Computed values

[hybrid DFT (HSE06)] wurtzite boron antimonide: calculated band gap = 1.35 eV
[r2SCAN+U] AlMoO3 [P-6m2]: formation energy = -2.65 eV per atom
[Boltzmann transport at a constant relaxation time (r2SCAN's bands fitted to HSE06's, with spin-orbit coupling)] monoclinic Sn3Ge [P2/c], temperature: 300, bands: hse06, doping: 20: peak power factor with electrons at 300 K for 10 fs = 0.9 μW/(cm K²), peak power factor with electrons at 300 K for 10 fs along the best axis = 1.0 μW/(cm K²), ratio of the best axis's peak power factor with electrons at 300 K to the worst axis's at that doping = 1.2, Seebeck coefficient with 10²⁰ holes per cm³ at 300 K from the bands alone = 62 μV/K, conductivity mass with 10²⁰ holes per cm³ at 300 K = 0.42 mₑ, complexity factor with 10²⁰ holes per cm³ at 300 K = 1.1
[r2SCAN+U] monoclinic Cd2NiMnO4 [P2/c]: density = 7.26 g/cm³, energy above competing phases = 52 meV/atom
[r2SCAN+rVV10] rhombohedral Bi4CuRh4SnIr3Te3Se8 [R3]: density = 10.07 g/cm³, energy above competing phases = 23 meV/atom, cohesive energy = 4.30 eV/atom
[r2SCAN+rVV10, from the Fermi surface] HgSiN [P-3m1]: mean plasma frequency = 4.60 eV
[r2SCAN+U+rVV10] orthorhombic SnVF8 [Pmna]: magnetic moment = 0.00 μB per atom
[DFT (r2SCAN)] triclinic CrFeAl4 [P1]: volume = 14.0 Å³ per atom
[DFT (r2SCAN)] tetragonal Ti8O5N3F8 [P4/mmm]: magnetic moment = 0.00 μB per atom
[hybrid DFT (HSE06)] triclinic KN3H [P1]: formation energy = -0.14 eV per atom
[DD-RSH-CAM] aluminium nitride (AlN): calculated band gap = 6.47 eV; vs experiment: band gap = 6.2 eV (adamantine, 300 K)
[r2SCAN+D4] rhombohedral Y3N2F2 [R-3m]: volume = 14.1 Å³ per atom
[DD-r2SCANH] trigonal Ca2Mg(CO3)3 [P31c]: calculated band gap = 9.24 eV
[DFT (r2SCAN)] tetragonal Y4GaS3(100) slab [I4/mmm]: work function = 3.04 eV
[G0W0 from r2SCAN, with spin-orbit coupling where it matters, averaged at 300 K, over all directions] TlYTe4 [I4/mcm], start: r²SCAN, carriers: electrons: mean electron mass by G0W0 = 0.40 mₑ
[Boltzmann equation in the hybrid HSE06, with Pt's mass set to 48] monoclinic AgPtRhO4 [P2/m], temperature: 300, mass of: Pt, mass: 48.0: share of the lattice thermal conductivity that is tunnelling between modes at 300 K by the Boltzmann equation in HSE06, with one element's mass changed = 0.00 %, share of the heat-carrying phonons' scattering that is by four-phonon collisions at 300 K by the Boltzmann equation in HSE06, with one element's mass changed = 13.0 %, free path beyond which half of the heat is carried at 300 K by the Boltzmann equation in HSE06, with one element's mass changed = 101.2 nm, lattice thermal conductivity along a at 300 K by the Boltzmann equation in HSE06, with one element's mass changed = 61.12 W/(m K), lattice thermal conductivity along b at 300 K by the Boltzmann equation in HSE06, with one element's mass changed = 87.70 W/(m K), lattice thermal conductivity along c at 300 K by the Boltzmann equation in HSE06, with one element's mass changed = 28.47 W/(m K)